DFT results

crystal & symmetry & method & cell volume per atom [Å³/atom] \\
\hline
Ca2SCl2 & P-3m1 & rVV10 & 25.6 \\
trigonal BiZnCsF6 & P312 & MACE-MPA-0 (machine-learned potential) & 22.4 \\